Computed values

hybrid DFT (HSE06) run on Cs2TlF5 [C2/m] finished: calculated direct gap E_g^dir = 5.05 eV, calculated E_g^SOC = 5.01 eV, calculated minimum vertical band gap in the presence of SOC = 5.01 eV
hybrid DFT (HSE06) run on ZnSb2 [P43212] finished: calculated direct gap E_g^dir = 1.42 eV, calculated E_g^SOC = 1.23 eV, calculated minimum vertical band gap in the presence of SOC = 1.30 eV
hybrid DFT (HSE06) run on layered perovskite potassium tetrafluoromanganate(II) finished: calculated direct gap E_g^dir = 4.96 eV
hybrid DFT (HSE06) run on RbPuBr6 [C2/m] finished: calculated direct gap E_g^dir = 1.12 eV
hybrid DFT (HSE06) run on C6H7CdI2NO [P-1] finished: calculated direct gap E_g^dir = 3.65 eV, calculated E_g^SOC = 3.48 eV, calculated minimum vertical band gap in the presence of SOC = 3.48 eV
hybrid DFT (HSE06) run on CaVMoO6 [Cc] finished: calculated direct gap E_g^dir = 2.69 eV
r²SCAN+rVV10 run on Na3Y3HfSe8 [R-3m] finished: calculated direct gap E_g^dir = 1.84 eV, calculated E_g^SOC = 1.69 eV
hybrid DFT (HSE06) run on Rb2CeAg2Se4 [C2/m] finished: calculated direct gap E_g^dir = 1.42 eV, calculated E_g^SOC = 1.03 eV, calculated minimum vertical band gap in the presence of SOC = 1.30 eV
hybrid DFT (HSE06) run on Rb2Pa(PO4)2 [P-3] finished: calculated direct gap E_g^dir = 3.16 eV
r²SCAN+rVV10 run on K2Cd2Te2Se [C2/m] finished: calculated direct gap E_g^dir = 1.87 eV, calculated E_g^SOC = 1.70 eV
DFT (r2SCAN) run on CsNaRu2O8 [C2/m] finished: calculated direct gap E_g^dir = 0.21 eV
hybrid DFT (HSE06) run on Pu2SeS2 [Immm] finished: calculated direct gap E_g^dir = 1.98 eV